Within scalar-relativistic r2SCAN, the beryllium–rhenium neutral-atom pair in isolation (lowest electronic state found) is found to have a HOMO level at 1 Å separation of -3.55 eV, a HOMO level at 1.1 Å separation of -4.53 eV, a HOMO level at 1.2 Å separation of -5.33 eV, a HOMO level at 1.3 Å separation of -5.63 eV, a HOMO level at 1.4 Å separation of -5.45 eV and a HOMO level at 1.5 Å separation of -5.23 eV.
the neon–tellurium neutral-atom pair in isolation (lowest electronic state found) was studied in scalar-relativistic r2SCAN, where its HOMO level at 1.1 Å separation equals -5.04 eV, its HOMO level at 1.2 Å separation equals -4.99 eV, its HOMO level at 1.3 Å separation equals -5.00 eV, its HOMO level at 1.4 Å separation equals -5.05 eV, its HOMO level at 1.5 Å separation equals -5.11 eV and its HOMO level at 1.6 Å separation equals -5.19 eV.
the tellurium–lead neutral-atom pair in isolation (lowest electronic state found) was studied in scalar-relativistic r2SCAN, where its HOMO level at 1.5 Å separation equals -4.41 eV, its HOMO level at 1.6 Å separation equals -4.66 eV, its HOMO level at 1.8 Å separation equals -5.13 eV, its HOMO level at 2 Å separation equals -5.57 eV, its HOMO level at 2.2 Å separation equals -5.91 eV and its HOMO level at 2.4 Å separation equals -6.12 eV.
Within scalar-relativistic r2SCAN, the palladium–barium neutral-atom pair in isolation (lowest electronic state found) is found to have a HOMO level at 0.35 Å separation of -5.34 eV, a HOMO level at 0.4 Å separation of -5.03 eV, a HOMO level at 0.45 Å separation of -4.22 eV, a HOMO level at 0.5 Å separation of -4.05 eV, a HOMO level at 0.6 Å separation of -4.91 eV and a HOMO level at 0.7 Å separation of -3.34 eV.
the beryllium–germanium neutral-atom pair in isolation (lowest electronic state found) was studied in scalar-relativistic r2SCAN, where its HOMO level at 0.8 Å separation equals -6.43 eV, its HOMO level at 0.9 Å separation equals -6.20 eV, its HOMO level at 1 Å separation equals -5.94 eV, its HOMO level at 1.1 Å separation equals -5.72 eV, its HOMO level at 1.2 Å separation equals -5.36 eV and its HOMO level at 1.3 Å separation equals -5.03 eV.
an isolated pair of neutral Cr and W atoms (lowest electronic state found) was studied in scalar-relativistic r2SCAN, where its HOMO level at 0.3 Å separation equals -5.45 eV, its HOMO level at 0.35 Å separation equals -5.40 eV, its HOMO level at 0.4 Å separation equals -5.52 eV, its HOMO level at 0.45 Å separation equals -2.98 eV, its HOMO level at 0.5 Å separation equals -3.41 eV and its HOMO level at 0.6 Å separation equals -3.01 eV.
Within scalar-relativistic r2SCAN, the helium–ruthenium neutral-atom pair in isolation (lowest electronic state found) is found to have a HOMO level at 0.3 Å separation of -4.78 eV, a HOMO level at 0.35 Å separation of -4.75 eV, a HOMO level at 0.4 Å separation of -4.42 eV, a HOMO level at 0.45 Å separation of -4.19 eV, a HOMO level at 0.5 Å separation of -4.03 eV and a HOMO level at 0.6 Å separation of -3.83 eV.
the zinc–cadmium neutral-atom pair in isolation (lowest electronic state found) was studied in scalar-relativistic r2SCAN, where its HOMO level at 0.35 Å separation equals -6.62 eV, its HOMO level at 0.4 Å separation equals -6.95 eV, its HOMO level at 0.45 Å separation equals -6.40 eV, its HOMO level at 0.5 Å separation equals -5.71 eV, its HOMO level at 0.6 Å separation equals -4.95 eV and its HOMO level at 0.7 Å separation equals -5.28 eV.
Within scalar-relativistic r2SCAN, the hydrogen–ruthenium neutral-atom pair in isolation (lowest electronic state found) is found to have a HOMO level at 0.6 Å separation of -4.88 eV, a HOMO level at 0.7 Å separation of -4.86 eV, a HOMO level at 0.8 Å separation of -4.78 eV, a HOMO level at 0.9 Å separation of -4.70 eV, a HOMO level at 1 Å separation of -4.64 eV and a HOMO level at 1.1 Å separation of -4.59 eV.
an isolated pair of neutral As and Mo atoms (lowest electronic state found) was studied in scalar-relativistic r2SCAN, where its HOMO level at 0.7 Å separation equals -3.62 eV, its HOMO level at 0.8 Å separation equals -3.61 eV, its HOMO level at 0.9 Å separation equals -3.60 eV, its HOMO level at 1 Å separation equals -3.64 eV, its HOMO level at 1.1 Å separation equals -3.72 eV and its HOMO level at 1.2 Å separation equals -3.00 eV.
Within scalar-relativistic r2SCAN, an isolated pair of neutral C and Hg atoms (lowest electronic state found) is found to have a HOMO level at 1.1 Å separation of -5.38 eV, a HOMO level at 1.2 Å separation of -5.50 eV, a HOMO level at 1.3 Å separation of -5.60 eV, a HOMO level at 1.4 Å separation of -5.68 eV, a HOMO level at 1.5 Å separation of -5.72 eV and a HOMO level at 1.6 Å separation of -5.74 eV.
Within scalar-relativistic r2SCAN, an isolated pair of neutral Rb and I atoms (lowest electronic state found) is found to have a HOMO level at 1.3 Å separation of -2.94 eV, a HOMO level at 1.4 Å separation of -2.48 eV, a HOMO level at 1.5 Å separation of -3.08 eV, a HOMO level at 1.6 Å separation of -3.08 eV, a HOMO level at 1.8 Å separation of -2.95 eV and a HOMO level at 2 Å separation of -3.39 eV.
the bromine–osmium neutral-atom pair in isolation (lowest electronic state found) was studied in scalar-relativistic r2SCAN, where its HOMO level at 0.35 Å separation equals -3.45 eV, its HOMO level at 0.4 Å separation equals -3.99 eV, its HOMO level at 0.45 Å separation equals -4.80 eV, its HOMO level at 0.5 Å separation equals -4.64 eV, its HOMO level at 0.6 Å separation equals -4.51 eV and its HOMO level at 0.7 Å separation equals -4.59 eV.
the argon–tungsten neutral-atom pair in isolation (lowest electronic state found) was studied in scalar-relativistic r2SCAN, where its HOMO level at 2.2 Å separation equals -3.16 eV, its HOMO level at 2.4 Å separation equals -3.43 eV, its HOMO level at 2.6 Å separation equals -3.68 eV, its HOMO level at 2.8 Å separation equals -3.87 eV, its HOMO level at 3 Å separation equals -4.01 eV and its HOMO level at 3.25 Å separation equals -4.13 eV.
Within scalar-relativistic r2SCAN, an isolated pair of neutral Ne and Zr atoms (lowest electronic state found) is found to have a HOMO level at 1.1 Å separation of -3.91 eV, a HOMO level at 1.2 Å separation of -3.74 eV, a HOMO level at 1.3 Å separation of -3.58 eV, a HOMO level at 1.4 Å separation of -3.51 eV, a HOMO level at 1.5 Å separation of -3.49 eV and a HOMO level at 1.6 Å separation of -3.04 eV.
Within scalar-relativistic r2SCAN, an isolated pair of neutral He and Xe atoms (lowest electronic state found) is found to have a HOMO level at 0.8 Å separation of -3.41 eV, a HOMO level at 0.9 Å separation of -3.36 eV, a HOMO level at 1 Å separation of -3.22 eV, a HOMO level at 1.1 Å separation of -3.12 eV, a HOMO level at 1.2 Å separation of -3.31 eV and a HOMO level at 1.3 Å separation of -3.79 eV.
the oxygen–selenium neutral-atom pair in isolation (lowest electronic state found) was studied in scalar-relativistic r2SCAN, where its HOMO level at 1 Å separation equals -4.33 eV, its HOMO level at 1.1 Å separation equals -4.60 eV, its HOMO level at 1.2 Å separation equals -4.92 eV, its HOMO level at 1.3 Å separation equals -5.28 eV, its HOMO level at 1.4 Å separation equals -5.65 eV and its HOMO level at 1.5 Å separation equals -6.01 eV.
Within scalar-relativistic r2SCAN, the tantalum–rhenium neutral-atom pair in isolation (lowest electronic state found) is found to have a HOMO level at 1.6 Å separation of -4.33 eV, a HOMO level at 1.8 Å separation of -4.42 eV and a HOMO level at 2 Å separation of -3.67 eV.
Within scalar-relativistic r2SCAN, the arsenic–selenium neutral-atom pair in isolation (lowest electronic state found) is found to have a HOMO level at 2 Å separation of -4.48 eV.
Within scalar-relativistic r2SCAN, the argon–tantalum neutral-atom pair in isolation (lowest electronic state found) is found to have a HOMO level at 2.2 Å separation of -2.91 eV, a HOMO level at 2.4 Å separation of -4.02 eV, a HOMO level at 2.6 Å separation of -4.14 eV, a HOMO level at 2.8 Å separation of -4.26 eV, a HOMO level at 3 Å separation of -4.37 eV and a HOMO level at 3.25 Å separation of -4.49 eV.
Within scalar-relativistic r2SCAN, the rubidium–iridium neutral-atom pair in isolation (lowest electronic state found) is found to have a HOMO level at 1.4 Å separation of -5.34 eV, a HOMO level at 1.5 Å separation of -5.21 eV, a HOMO level at 1.6 Å separation of -4.62 eV, a HOMO level at 1.8 Å separation of -3.74 eV, a HOMO level at 2 Å separation of -3.86 eV and a HOMO level at 2.2 Å separation of -4.17 eV.
the zinc–germanium neutral-atom pair in isolation (lowest electronic state found) was studied in scalar-relativistic r2SCAN, where its HOMO level at 0.25 Å separation equals -7.72 eV, its HOMO level at 0.3 Å separation equals -7.04 eV, its HOMO level at 0.35 Å separation equals -4.40 eV, its HOMO level at 0.4 Å separation equals -4.13 eV, its HOMO level at 0.45 Å separation equals -3.80 eV and its HOMO level at 0.5 Å separation equals -2.93 eV.
the molybdenum–iodine neutral-atom pair in isolation (lowest electronic state found) was studied in scalar-relativistic r2SCAN, where its HOMO level at 0.8 Å separation equals -3.18 eV, its HOMO level at 0.9 Å separation equals -4.11 eV, its HOMO level at 1 Å separation equals -4.55 eV, its HOMO level at 1.1 Å separation equals -4.57 eV, its HOMO level at 1.2 Å separation equals -4.29 eV and its HOMO level at 1.3 Å separation equals -4.05 eV.
the arsenic–tin neutral-atom pair in isolation (lowest electronic state found) was studied in scalar-relativistic r2SCAN, where its HOMO level at 0.3 Å separation equals -2.23 eV, its HOMO level at 0.35 Å separation equals -2.25 eV, its HOMO level at 0.4 Å separation equals -1.20 eV, its HOMO level at 0.45 Å separation equals -2.30 eV, its HOMO level at 0.5 Å separation equals -2.42 eV and its HOMO level at 0.6 Å separation equals -2.58 eV.